Calculated properties

tetragonal (P4mm) PbZr0.5Ti0.5O3(001) sandwiched between short-circuited Cr(001) electrodes, 17 cation planes thick, ending in (Zr,Ti)O2, ordered alloy, bcc Cr strained to fit the film, abrupt single-domain model by r²SCAN+rVV10 (remark: not checked against measurements; carriers spilled into the film in r2SCAN+rVV10, so barriers and fields reflect a pinned band edge, not the interface) → out-of-plane electric field in the film (negative when opposite to the polarization) -2.1 MV/cm
a shorted capacitor of polar (Pca21) ZrO2 (001) between W(110) electrodes, 8 cation planes thick, bcc W strained to fit the film, abrupt single-domain model, polarization counted from cubic fluorite, with 1/2 F added for each outermost cation at its top interface, polarized away from the top interface by LDA on r²SCAN+rVV10 geometries (remark: not checked against measurements) → out-of-plane electric field in the film (negative when opposite to the polarization) 3.0 MV/cm
Rh(111)/wz-Ga0.67Sc0.33N(0001)/Rh(111) heterostructure under short-circuit conditions, 8 cation planes thick, ordered alloy with zigzag chains of the rarer cation, fcc Rh strained to fit the film, abrupt single-domain model by r²SCAN+rVV10 (remark: not checked against measurements) → out-of-plane electric field in the film (negative when opposite to the polarization) 1.6 MV/cm
a shorted capacitor of wurtzite Al0.86B0.14N (0001) between Mo(111) electrodes, 8 cation planes thick, ordered alloy with zigzag chains of the rarer cation, bcc Mo strained to fit the film, abrupt single-domain model by TASK on r²SCAN+rVV10 geometries (remark: not checked against measurements) → out-of-plane electric field in the film (negative when opposite to the polarization) -5.3 MV/cm
polar Pca2_1 Hf0.5Zr0.5O2(001) slab between the (110) faces of two tungsten electrodes shorted together, 8 cation planes thick, ordered alloy, bcc W strained to fit the film, abrupt single-domain model, polarization counted from cubic fluorite, with Pt in place of the metal of the electrode's first plane at its top interface, polarized toward the top interface by PBEsol on r²SCAN+rVV10 geometries (remark: not checked against measurements; an electrode reconstructed) → out-of-plane electric field in the film (negative when opposite to the polarization) 7.5 MV/cm
orthorhombic (Pca2_1) ZrO2(001) ferroelectric capacitor with Ti-terminated TiN(111) electrodes at zero bias, 10 cation planes thick, rock-salt TiN strained to fit the film, abrupt single-domain model, polarization counted from cubic fluorite by r²SCAN+rVV10 (remark: not checked against measurements; a band edge is near the Fermi level in r2SCAN+rVV10, so carriers may spill into the film) → out-of-plane electric field in the film (negative when opposite to the polarization) -3.1 MV/cm
orthorhombic (Pca2_1) Hf0.5Zr0.5O2(001) ferroelectric capacitor with Ti-terminated TiN(111) electrodes at zero bias, 8 cation planes thick, ordered alloy, rock-salt TiN strained to fit the film, abrupt single-domain model, polarization counted from cubic fluorite, with 1/2 O removed for each outermost cation at its top interface, polarized toward the top interface by RPBE on r²SCAN+rVV10 geometries (remark: not checked against measurements; the film became distorted at an interface) → out-of-plane electric field in the film (negative when opposite to the polarization) -2.9 MV/cm
polar Pca2_1 Hf0.5Zr0.5O2(001) slab between the (110) faces of two molybdenum electrodes shorted together, 8 cation planes thick, ordered alloy, bcc Mo strained to fit the film, abrupt single-domain model, polarization counted from cubic fluorite, with Mg in place of all the outermost cations and 1 O removed for each outermost cation at its top interface, polarized away from the top interface by RPBE on r²SCAN+rVV10 geometries (remark: not checked against measurements; the film became distorted at an interface) → out-of-plane electric field in the film (negative when opposite to the polarization) -6.4 MV/cm
tetragonal (P4mm) BaTiO3(001) sandwiched between short-circuited Pt(001) electrodes, 17 cation planes thick, ending in BaO, at -3% biaxial strain, fcc Pt strained to fit the film, abrupt single-domain model by TASK on r²SCAN+rVV10 geometries (remark: not checked against measurements) → out-of-plane electric field in the film (negative when opposite to the polarization) 0.8 MV/cm
shorted capacitor of tetragonal (P4mm) PbTiO3 (001) between Ru(0001) electrodes, 11 cation planes thick, ending in TiO2, hcp Ru strained to fit the film, abrupt single-domain model by RPBE on r²SCAN+rVV10 geometries (remark: not checked against measurements; a band edge is near the Fermi level in r2SCAN+rVV10, so carriers may spill into the film) → out-of-plane electric field in the film (negative when opposite to the polarization) -0.7 MV/cm
wurtzite ZnO(0001) sandwiched between short-circuited W-terminated WN(0001) electrodes, 8 cation planes thick, NiAs-type WN strained to fit the film, single domain by LDA on r²SCAN+rVV10 geometries (remark: not checked against measurements; an interface reacted; carriers spilled into the film in r2SCAN+rVV10, so barriers and fields reflect a pinned band edge, not the interface) → out-of-plane electric field in the film (negative when opposite to the polarization) -7.0 MV/cm
a shorted capacitor of wurtzite GaN (0001) between SrO-ended SrVO3(001) electrodes, 8 cation planes thick, cubic perovskite SrVO3 strained to fit the film, abrupt single-domain model by r²SCAN+rVV10 (remark: not checked against measurements; an electrode reconstructed; sensitive to spin; carriers spilled into the film in r2SCAN+rVV10, so barriers and fields reflect a pinned band edge, not the interface) → out-of-plane electric field in the film (negative when opposite to the polarization) -16.6 MV/cm